| crystal | case | functional | net magnetic moment μ [μB/atom] |
|---|---|---|---|
| CrSn₂ | (0001)-cut slab, around 10 Å in thickness | PBE | 0.98 |